Calculated properties

## Zn(OH)2·3H2O (Cc)
r²SCAN+rVV10 results
theoretical energy gap: 3.69 eV

## KBe4AsSe3 (Amm2)
r²SCAN+rVV10 results
theoretical energy gap: 2.77 eV